First-principles data

formula & symmetry & case & method & remark & result \\
\hline
orthorhombic Rh$_{2}$AgZn$_{3}$ & Cmmm, orthorhombic & (0 1 0) slab, t$_{film}$ = 12.7 Å & vdW-DF3-opt1 & - & theoretical bandgap energy 0.00 eV \\
hexagonal SrPdAg$_{4}$ & P$\bar{6}$m2, hexagonal & Pd-site Li, site fraction 1/6 & r2SCAN & - & unit-cell edge length a 5.639 Å; unit cell dimension c 4.560 Å; ⟨d⟩ from the doped site to its 6 NNs 2.801 Å; volume change per atom 0.488 % \\
Nb$_{2}$W & - & film, in (001) orientation,, ca. 10 Å thick, outermost niobium exchanged for molybdenum & r2SCAN & - & workfunction 3.76 eV \\
δ-Al$_{3}$Ni$_{2}$ & P$\bar{3}$m1, trigonal & Ni-site Pb, site fraction 1/12 & HSE12s & - & N(E) within ~0.4 eV of E$_{F}$ 0.174 states/eV per atom \\
tetragonal BeZnSn$_{2}$As$_{4}$ & I$\bar{4}$2m, tetragonal & neutral Zn antisite on the Sn site, 32-atom host supercell, chemical potentials taken from the elemental phases & HSE06 & doubtful: it includes the strain energy of another functional's geometry & defect formation energy 1.49 eV \\
Ba2BiSbO6 & C2/m & - & HSE06 & - & formation enthalpy -2.04 eV per atom \\
InGaAl6As6BiSb & Cm & - & PET-MAD-S 1.6 (machine-learned potential) & - & formation enthalpy -0.39 eV per atom \\
tetragonal Pt$_{4}$AgCu$_{5}$ & P4/mmm, tetragonal & (1 0 1) slab, t$_{film}$ = 5.4 Å & PBEsol & - & surface energy σ 2.02 J/m^2 \\
tetragonal Fe$_{4}$Ni$_{5}$ & I4/mmm, tetragonal & (1 0 0) slab, t$_{film}$ = 11.3 Å & HSE06 & - & N(E) within ~0.2 eV of E$_{F}$ 0.186 states/eV per atom; spin polarization near E$_{F}$ 3.26 %; max. atomic spin moment m$_{s}$ 3.340 μB \\
triclinic TiPtNi$_{3}$Al$_{5}$ & P1, triclinic & neutral vacant Ni site (next to 8 Al and 4 Ni), simulation box of 30 atoms & BEEF-vdW & - & N(E) within ~0.4 eV of E$_{F}$ 0.496 states/eV per atom \\
tetragonal BaY$_{4}$In$_{5}$ & P4/mmm, tetragonal & - & r2SCAN & - & unit-cell edge length a 3.829 Å; unit cell dimension c 19.47 Å; density 6.206 g/cc; mean nearest-neighbor separation 3.292 Å; separation of the closest pair of atoms 3.233 Å \\
MnCo5Ga2 & I4/mmm & (100) surface, 10.0 Å film & r2SCAN & - & theoretical bandgap energy 0.00 eV \\
okayamalite (Ca$_{2}$B$_{2}$SiO$_{7}$) & - & (1 0 0) slab, t$_{film}$ = 7.1 Å & PBEsol & - & surface energy σ 0.89 J/m^2 \\
orthorhombic CaMg$_{5}$Ga$_{2}$ & Immm, orthorhombic & - & r2SCAN+SOC & - & N(E) within ~0.2 eV of E$_{F}$ 0.342 states/eV per atom \\
orthorhombic rubidium trichlorostannate & Amm2, orthorhombic & - & MS0 & doubtful: it includes the strain energy of another functional's geometry & formation enthalpy -1.46 eV per atom \\
monoclinic LiLaC$_{2}$N$_{4}$ & P2$_{1}$/m, monoclinic & Li-site Na, site fraction 1/4 & LDA & - & theoretical largest spacing between adjacent energy levels near the Fermi level 3.010 eV; theoretical E$_{gap}$ (HOMO-LUMO) 3.010 eV \\
Mn3WO6 & R-3 & - & r2SCAN & not the ground state; doubtful: two programs disagree under PBEsol & median optical transition energy E$_{med}$ 5.216 eV \\
ilmenite-type magnesium metagermanate & - & Ge-site Au, site fraction 1/14 & HSE06 & - & theoretical E$_{gap}$ (HOMO-LUMO) 2.249 eV; net spin magnetisation per cell 1 μB; max. atomic spin moment m$_{s}$ 0.393 μB \\
tetragonal Nb$_{4}$Mo$_{3}$Cr & P4/mmm, tetragonal & (1 1 0) slab, t$_{film}$ = 4.5 Å & HSE06 & - & N(E) within ~0.2 eV of E$_{F}$ 0.648 states/eV per atom; spin polarization near E$_{F}$ 3.73 %; max. atomic spin moment m$_{s}$ 2.995 μB \\
monoclinic ZnTiSiO$_{5}$ & Cc, monoclinic & Si-site Bi, site fraction 1/4 & HSE06 & - & unit-cell edge length a 7.174 Å; b-axis lattice constant 8.179 Å; unit cell dimension c 7.636 Å; ⟨d⟩ from the doped site to its 4 NNs 2.074 Å; volume change per atom 4.442 % \\
tetragonal MnGaSn & I4/mmm, tetragonal & - & HSE06 & - & net spin moment 1.15 μ_B/atom \\
monoclinic TaNbCr$_{3}$Co & P2/m, monoclinic & - & r2SCAN & doubtful & average volume per atom 13.5 Å3/atom \\
Ba2Cu3O5 & Cmmm & - & r2SCAN & - & average volume per atom 15.0 Å3/atom \\
monoclinic InGa$_{2}$Al$_{2}$B$_{3}$P$_{8}$ & P2, monoclinic & - & MGGAC & - & hole effective mass m$_{h}$* harmonically averaged over directions 0.321 m0 \\